We ran HSE06 hybrid DFT on tetragonal Ba2Zn2As2O in I4/mmm, tetragonal and found that its N(E) within ~0.2 eV of EF is 0.134 states/eV per atom.

We ran MS2 on tetragonal HfTiHg in P4/nmm, tetragonal (using the HfTiAg cell parameters) and found that its N(E) within ~0.2 eV of EF is 0.959 states/eV per atom.

When rhombohedral Al4AsBi3 in R3m, rhombohedral is calculated with DFT (PBEsol), the N(E) within ~0.2 eV of EF is 0.038 states/eV per atom, the G_VRH is 24.71 GPa, the Hill Young's modulus EH is 63.27 GPa, the second-order elastic constant C11 is 84.43 GPa, the second-order elastic constant C12 is 31.84 GPa and the second-order elastic constant C13 is 26.40 GPa.

When hexagonal Ti4ZnSiC2 in P-6m2, hexagonal is calculated with HISS, the N(E) within ~0.2 eV of EF is 0.299 states/eV per atom.

We ran EV93 on tetragonal BaFeRhP2 in I-4m2, tetragonal (uniaxial ε_[001] = +1%, ε⊥ = 0) and found that its N(E) within ~0.2 eV of EF is 0.371 states/eV per atom.

We ran LDA (VWN) on rhombohedral PtTe in R-3m, rhombohedral (ε_biax = +1.6% in the (0001) plane) and found that its N(E) within ~0.2 eV of EF is 0.480 states/eV per atom and its Fermi velocity averaged over the Fermi surface is 7.795 10⁵ m/s.

We ran DFT (PBEsol) on hexagonal SrRu3Ga2 in P6/mmm, hexagonal and found that its N(E) within ~0.2 eV of EF is 1.023 states/eV per atom, its DOS spin polarization near EF is -16.08 %, its G_VRH is 56.34 GPa, its Hill Young's modulus EH is 149.6 GPa, its second-order elastic constant C11 is 195.1 GPa and its second-order elastic constant C12 is 114.4 GPa.

We ran N12 on rhombohedral ZrNb3C3 in R3m, rhombohedral (P = 4.5 GPa) (remark: doubtful: the average over energy may be far from the value at the Fermi level itself, and can even change the other way) and found that its N(E) within ~0.2 eV of EF is 0.613 states/eV per atom.

When rhombohedral Ta2V2C3 in R3m, rhombohedral is calculated with DFT-LDA, the N(E) within ~0.2 eV of EF is 0.550 states/eV per atom.

We ran HSE06 hybrid DFT on cubic MgTiCu4 in F-43m, cubic (using the MgHfCu4 cell parameters) and found that its N(E) within ~0.2 eV of EF is 0.421 states/eV per atom.

We ran r2SCAN meta-GGA on NiAs-type PdTe (uniaxially strained by -0.75% along [0001]) and found that its N(E) within ~0.2 eV of EF is 0.512 states/eV per atom, its E_strain is 0.347 meV/atom and its axial stress under uniaxial loading (tensile positive) is -0.744 GPa.

When trigonal WSn2S2Se4 in P3m1, trigonal is calculated with HSE06 hybrid DFT, the N(E) within ~0.2 eV of EF is 0.169 states/eV per atom.

We ran WC on tetragonal Na2CuAsTe4 in I-42m, tetragonal and found that its N(E) within ~0.2 eV of EF is 0.682 states/eV per atom.

We ran DFT (PBEsol) on Ta2CN in P-3m1 and found that its N(E) within ~0.2 eV of EF is 0.455 states/eV per atom.

We ran DFT-LDA on TiAgAl in P63/mmc and found that its N(E) within ~0.2 eV of EF is 0.970 states/eV per atom.

When rhombohedral Ca2RhPt3 in R-3m, rhombohedral is calculated with SCAN+rVV10, the N(E) within ~0.2 eV of EF is 0.389 states/eV per atom.

We ran DFT-LDA on cubic BaMoO3 (uniaxially strained by -2% along [111]) and found that its N(E) within ~0.2 eV of EF is 0.377 states/eV per atom.

When cubic TiN in F-43m, cubic is calculated with TPSS, the N(E) within ~0.2 eV of EF is 0.428 states/eV per atom, the Fermi velocity averaged over the Fermi surface is 5.102 10⁵ m/s and the E − E_rocksalt is 387.0 meV/atom.

We ran HSE06 hybrid DFT on orthorhombic Ti2CN in Pnnm, orthorhombic (using the Zr2CN cell parameters) and found that its N(E) within ~0.2 eV of EF is 0.301 states/eV per atom.

We ran r2SCAN meta-GGA on ScNiCu in Cmcm and found that its N(E) within ~0.2 eV of EF is 0.663 states/eV per atom, its free-carrier plasma energy averaged over all directions is 4.291 eV and its ρ0λ averaged over transport directions is 10.97 10⁻¹⁶ Ω m².

When rhombohedral Si3Te4 in R-3m, rhombohedral (using the Ge3Te4 cell parameters) is calculated with optB86b-vdW (remark: doubtful), the N(E) within ~0.2 eV of EF is 0.526 states/eV per atom.

We ran mBEEF on rhombohedral LaYBi2 in R-3m, rhombohedral (ε_biax = +0.5% in the (10-10) plane) and found that its N(E) within ~0.2 eV of EF is 0.123 states/eV per atom.

We ran AM05 on delafossite PdCoO2 in R-3m, rhombohedral and found that its N(E) within ~0.2 eV of EF is 0.186 states/eV per atom and its Fermi velocity averaged over the Fermi surface is 4.596 10⁵ m/s.

When LaAg2Al3 in P6/mmm (on the lattice of LaPd2Al3) is calculated with DFT (PBEsol), the N(E) within ~0.2 eV of EF is 0.277 states/eV per atom, the free-carrier plasma energy averaged over all directions is 4.347 eV, the basal-plane Drude plasma energy ħω_p is 4.536 eV, the c-axis Drude plasma frequency is 3.943 eV, the ρ0λ averaged over transport directions is 18.44 10⁻¹⁶ Ω m² and the in-plane ρ0 × λ (⊥ c) is 16.62 10⁻¹⁶ Ω m².

When tetragonal Mg4Al in I4/m, tetragonal is calculated with HSE06 hybrid DFT, the N(E) within ~0.2 eV of EF is 0.350 states/eV per atom.

We ran r2SCAN-L on tetragonal Ag2Rh5 in I4/mmm, tetragonal (uniaxially strained by +3% along [001]) and found that its N(E) within ~0.2 eV of EF is 1.185 states/eV per atom.

When rhombohedral Hf2TiN2 in R-3m, rhombohedral ([0001], [1-100] shear strain component = +3.38%) is calculated with WC (remark: doubtful: the average over energy may be far from the value at the Fermi level itself, and can even change the other way), the N(E) within ~0.2 eV of EF is 0.491 states/eV per atom.

When tetragonal Ti2Mo2Ru in I4/mmm, tetragonal is calculated with rev-vdW-DF2, the N(E) within ~0.2 eV of EF is 0.484 states/eV per atom.

When hexagonal TiZn3 in P63/mmc, hexagonal is calculated with MS2, the N(E) within ~0.2 eV of EF is 0.478 states/eV per atom.

We ran r2SCAN+SOC on tetragonal NiCu2Zn3 in P4/mmm, tetragonal and found that its N(E) within ~0.2 eV of EF is 0.343 states/eV per atom.

We ran HSE06 hybrid DFT on L12 PtNi3 in Pm-3m, cubic (ε_biax = +1.5% in the (001) plane) and found that its N(E) within ~0.2 eV of EF is 0.417 states/eV per atom, its DOS spin polarization near EF is -32.96 %, its highest spin moment of any atom is 0.985 Bohr magnetons, its E_strain is 1.714 meV/atom and its avg. in-plane stress (+ = tension) is 1.792 GPa.

When orthorhombic WTaC2 in Pmm2, orthorhombic is calculated with DFT-LDA, the N(E) within ~0.2 eV of EF is 0.604 states/eV per atom and the Fermi velocity averaged over the Fermi surface is 3.798 10⁵ m/s.